W4S5Se3 in Pm, Pm order with 40% unlike pairs by PBE+D3(BJ) => energy relative to the Pm ordering with 45% unlike pairs 1.318 meV/atom